crystal  symmetry  case  method  remark  result  observed
P3Y2Zr  I4/mmm  +1% biaxial strain in the (001) plane, other dimensions held  DFT (r2SCAN)  without LO-TO splitting  highest Γ-point phonon frequency 335 1/cm  -
ordered In0.25Al0.75P  R3m  -  DFT (r2SCAN)  -  calculated lowest direct bandgap 2.468 eV  -
AgInO8Te2  C2/m  +3% biaxial strain in the (001) plane  DFT (PBEsol)  doubtful: it relaxed to a cell whose proportions differ from the given one's by over 8%  lowest zone-center optical phonon frequency (negative if imaginary) 54.37 1/cm  -
NiPd2Ti  P4/mmm  at 3 GPa  hybrid DFT (HSE06)  -  calculated band-gap energy 0.00 eV  -
GeRu5  P2/m  -  SOGGA  -  average DOS within approximately ±0.2 eV of the Fermi level 1.055 states/eV per atom  -
Nb3Ga2  P4/mbm  -  DFT (PBEsol)  -  average DOS within approximately ±0.2 eV of the Fermi level 0.421 states/eV per atom  -
Zr2CO  R-3m  -1% uniaxial strain along [0001]  DFT (PBEsol)  -  ab-plane electron-phonon resistivity at 300 K 11.88 μΩ·cm; phonon-limited electrical resistivity ρ_c at 300 K 30.81 μΩ·cm; electron-phonon coupling strength λ 0.463; mean free path of electrons at 300 K 7.838 nm  -
Sr4SbBiO  I4mm  -  DFT (PBEsol)  doubtful: two programs disagree under PBEsol  static ε_r 20.2  -
h-BN  P63/mmc  -  r²SCAN+rVV10  -  E_f -1.41 eV atom⁻¹  formation enthalpy -254.4 kJ/mol, or -1.318 eV/atom (hexagonal, 298 K)
La2PtZn  Amm2  -  DFT (PBEsol)  -  volume per atom 25.2 A^3/atom  -
CuIr2Zr  P4/mmm  -  PET-OMat-S (machine-learned potential)  without LO-TO splitting  highest Γ-point phonon frequency 211 1/cm  -
AgBiSTe  R3m  -  hybrid DFT (HSE06)  -  calculated lowest direct bandgap 1.792 eV  -
Cu2LaNbTa  I-4m2  -  DFT (PBEsol)  -  E_f 0.20 eV atom⁻¹  -
Cd2OS  P3m1  at 1.5 GPa  DFT (LDA)  -  lowest zone-center optical phonon frequency (negative if imaginary) 32.49 1/cm  -
As3Ba2BiCa2Zn2  Cm  -  DFT (r2SCAN)  -  ρ 5.347 g/cm^3; average nearest-neighbour interatomic distance 2.819 Å; cell parameter a 17.26 Å; cell parameter along the b axis 4.441 Å; c-axis length 7.451 Å; ∠(a, c) of the conventional cell 90.82 °  -
ordered Sc3Hf0.5Zr0.5Cu2  I4/mmm  -  SG4  -  E_f -0.15 eV atom⁻¹  -
ordered YAl0.5Ga0.5WO6  P-3  -  DFT (PBEsol)  -  static ε_r 17.2  -
Ba2CuIn  Fm-3m  -  hybrid DFT (HSE06)  -  elastic constant C44 15.12 GPa; VRH Poisson's ratio 0.322; speed of sound (longitudinal, polycrystalline) 2.559 km s⁻¹; S-wave velocity of the polycrystalline material 1.312 km s⁻¹; elastic Debye temperature θ_D 132.3 K  -
InOY3  Pm-3m  -  hybrid DFT (HSE06)  without LO-TO splitting  highest Γ-point phonon frequency 385 1/cm  -
Si2GeSn  Fmm2  at 2 GPa  hybrid DFT (HSE06)  -  calculated band-gap energy 0.42 eV  -
O6Sr3V2  I4/mmm  -  DFT (r2SCAN)  without LO-TO splitting  highest Γ-point phonon frequency 619 1/cm  -
CuIr2Y2  Immm  -  DFT (r2SCAN)  -  average DOS within approximately ±0.2 eV of the Fermi level 0.557 states/eV per atom; polarization-averaged intraband plasma energy 3.960 eV; direction-averaged ρλ 15.95 10⁻¹⁶ Ω m²  -
In3O6Sc  Pmn2_1  -  DFT (r2SCAN)  -  E_f -2.15 eV atom⁻¹  -
SrCaAl4Pt2Pb2  Amm2  -  HISS  -  calculated band-gap energy 0.00 eV  -
ordered SrS0.25Se0.75  Pmmm  -  DFT (r2SCAN)  -  volume per atom 30.0 A^3/atom  -
Al3As2B2P3  R3m  +1.5% biaxial strain in the (0001) plane, other dimensions held  hybrid DFT (HSE06)  -  lowest zone-center optical phonon frequency (negative if imaginary) 71.72 1/cm  -
AsVZr  I4/mmm  -  r²SCAN+D3(BJ)-ATM  -  E_f -1.00 eV atom⁻¹  -
HfMnTi4  C2/m  -3.6% biaxial strain in the (001) plane  hybrid DFT (HSE06)  -  calculated band-gap energy 0.00 eV  -
Li2InGaSe4  I-4  at 1.5 GPa  hybrid DFT (HSE06)  -  calculated band-gap energy 2.96 eV  -
LuAgSSe  R-3m  +3% biaxial strain in the (11-20) plane, other dimensions held  DFT (r2SCAN)  -  average nearest-neighbour interatomic distance 2.721 Å; minimum first-shell distance around Se 2.791 Å; maximum distance from Se to its first-shell neighbors 3.225 Å  -
ordered RbNa0.5Li0.5Se  P-4m2  -  r²SCAN-L  -  E_f -1.27 eV atom⁻¹  -
Al4NbZr  F-43m  -  DFT (PBEsol)  -  polarization-averaged intraband plasma energy 3.846 eV; direction-averaged ρλ 17.67 10⁻¹⁶ Ω m²; VRH Poisson's ratio 0.209; speed of sound (longitudinal, polycrystalline) 7.287 km s⁻¹; S-wave velocity of the polycrystalline material 4.417 km s⁻¹; elastic Debye temperature θ_D 571.7 K  -